| Compound | Symmetry | System | Method | Remark | Result | experiment |
|---|---|---|---|---|---|---|
| cubic PdInAl | F-43m | - | PBE | - | density of states within about 0.2 eV of the Fermi energy 0.386 states/eV per atom; average v_F 11.21 10⁵ m/s; Hill-averaged shear modulus G_H 23.42 GPa; Hill Young's modulus E_H 64.80 GPa; C11 122.9 GPa; C12 77.29 GPa | - |
| tetragonal SnPbGe2 | P-4m2 | - | PBEsol | doubtful | density of states within about 0.2 eV of the Fermi energy 0.139 states/eV per atom | - |
| hexagonal HfZrN2 | P-6m2 | lattice parameters set to HfTiN2 values | PBE | - | density of states within about 0.2 eV of the Fermi energy 0.243 states/eV per atom; average v_F 6.642 10⁵ m/s | - |
| rhombohedral TiBiSc2O6 | R32 | at 4 GPa | PBE | doubtful | density of states within about 0.2 eV of the Fermi energy 0.280 states/eV per atom; spin polarisation in the vicinity of the Fermi level 31.01 % | - |
| monoclinic Ta2V3CN4 | Cm | - | PBE+rVV10L | - | density of states within about 0.2 eV of the Fermi energy 0.455 states/eV per atom | - |
| WMo | C2/m | +1.5% uniaxial strain along [010] | PBEsol | - | density of states within about 0.2 eV of the Fermi energy 0.543 states/eV per atom; E(ε) − E(0) 3.850 meV per atom; σ_uniaxial (tensile > 0) 5.309 GPa | - |
| SiIn | I-4m2 | at 1 GPa | PBE | - | density of states within about 0.2 eV of the Fermi energy 0.465 states/eV per atom; average v_F 10.41 10⁵ m/s | - |
| NbW2S3Se3 | - | freestanding sheet | r2SCAN | - | density of states within about 0.2 eV of the Fermi energy 0.365 states/eV per atom | - |
| C15 LaNi2 | Fd-3m | +0.5% biaxial strain in the (110) plane | PBE | - | density of states within about 0.2 eV of the Fermi energy 0.601 states/eV per atom; E(ε) − E(0) 0.300 meV per atom; half-trace of the in-plane stress tensor (compression negative) 0.662 GPa | - |
| tetragonal Hf2Rh | I4/mcm | - | revTPSS | - | density of states within about 0.2 eV of the Fermi energy 1.352 states/eV per atom | - |
| Sr2CuO4 | I4/mmm | - | PBEsol | doubtful | density of states within about 0.2 eV of the Fermi energy 0.338 states/eV per atom | - |
| tetragonal Zr2Ni | I4/mcm | at 2 GPa | AM05 | - | density of states within about 0.2 eV of the Fermi energy 1.003 states/eV per atom | - |
| tetragonal Hf4NbC5 | I4/mmm | - | PBE | - | density of states within about 0.2 eV of the Fermi energy 0.208 states/eV per atom | - |
| trigonal HfTi2WN4 | P3m1 | at 4.5 GPa | SCAN | - | density of states within about 0.2 eV of the Fermi energy 0.480 states/eV per atom | - |
| orthorhombic PbSi3C2Ge2 | Cmm2 | -2% strain applied along the [001] axis | r2SCAN | - | density of states within about 0.2 eV of the Fermi energy 0.254 states/eV per atom; E(ε) − E(0) 2.583 meV per atom; σ_uniaxial (tensile > 0) -2.518 GPa | - |
| trigonal W4MoCAs4 | P3m1 | - | PBE | - | density of states within about 0.2 eV of the Fermi energy 0.494 states/eV per atom | - |
| KLaCrO3 | Imm2 | on the lattice of KYCrO3 | PBE | - | density of states within about 0.2 eV of the Fermi energy 0.393 states/eV per atom; spin polarisation in the vicinity of the Fermi level 69.36 %; maximum local spin moment 2.844 Bohr magnetons | - |
| rhombohedral InGaNSb | R3m | (10-10) in-plane biaxial strain of +2.4% | SCAN | - | density of states within about 0.2 eV of the Fermi energy 0.242 states/eV per atom | - |
| orthorhombic TaCrN2 | Imm2 | - | r2SCAN | - | density of states within about 0.2 eV of the Fermi energy 0.527 states/eV per atom; average v_F 2.721 10⁵ m/s | - |
| tetragonal FePt2Ni | P4/mmm | +3% (110) biaxial strain, out-of-plane dimension fixed | PBE | - | density of states within about 0.2 eV of the Fermi energy 0.871 states/eV per atom; spin polarisation in the vicinity of the Fermi level -56.24 %; maximum local spin moment 3.254 Bohr magnetons; E(ε) − E(0) 34.15 meV per atom; half-trace of the in-plane stress tensor (compression negative) 12.39 GPa | - |
| trigonal WZrSe4 | P3m1 | lattice parameters set to WPtSe4 values | vdW-DF-cx | - | density of states within about 0.2 eV of the Fermi energy 0.346 states/eV per atom | - |
| C15 HfV2 | - | - | RPBE | - | density of states within about 0.2 eV of the Fermi energy 2.596 states/eV per atom | - |
| TaNbV2N4 | Pmm2 | - | PBE+SOC | doubtful | density of states within about 0.2 eV of the Fermi energy 0.123 states/eV per atom | - |
| W2Mo | Fmmm | -0.75% uniaxial strain along [010] | r2SCAN | - | density of states within about 0.2 eV of the Fermi energy 0.436 states/eV per atom; average v_F 8.162 10⁵ m/s; E(ε) − E(0) 1.206 meV per atom; σ_uniaxial (tensile > 0) -3.141 GPa | - |
| Ag4PdCuSn2 | Pm | +1.5% biaxial strain in the (001) plane | vdW-DF-C09 | - | density of states within about 0.2 eV of the Fermi energy 0.297 states/eV per atom | - |
| hexagonal In2CO | P-6m2 | - | PBE | - | density of states within about 0.2 eV of the Fermi energy 0.134 states/eV per atom | - |
| TaTe2 | - | sheet | MS2 | - | density of states within about 0.2 eV of the Fermi energy 0.658 states/eV per atom | - |
| B2 BeCo | - | - | PW91 | - | density of states within about 0.2 eV of the Fermi energy 0.929 states/eV per atom; average v_F 3.585 10⁵ m/s; maximum local spin moment 0.309 Bohr magnetons | - |
| hexagonal MoVP2I2 | P-6m2 | - | rev-vdW-DF2 | - | density of states within about 0.2 eV of the Fermi energy 0.893 states/eV per atom; spin polarisation in the vicinity of the Fermi level 55.97 %; maximum local spin moment 1.486 Bohr magnetons | - |
| rhombohedral Pt3NiAl4 | R3 | - | PBEsol | doubtful | density of states within about 0.2 eV of the Fermi energy 0.195 states/eV per atom | - |
| rhombohedral MgFeO3 | R-3 | -2% strain applied along the [0001] axis | LDA | - | density of states within about 0.2 eV of the Fermi energy 0.542 states/eV per atom; spin polarisation in the vicinity of the Fermi level -99.99 %; maximum local spin moment 1.655 Bohr magnetons | - |
| rock-salt NbC | - | - | PBE | - | density of states within about 0.2 eV of the Fermi energy 0.370 states/eV per atom; average v_F 8.027 10⁵ m/s; Hill-averaged shear modulus G_H 212.0 GPa; Hill Young's modulus E_H 515.9 GPa; C11 673.9 GPa; C12 118.0 GPa | shear modulus 200 GPa (cubic, 293 K), Young's modulus 580 GPa, C11 620 GPa (rock salt, single crystal), C12 200 GPa (rock salt, single crystal) |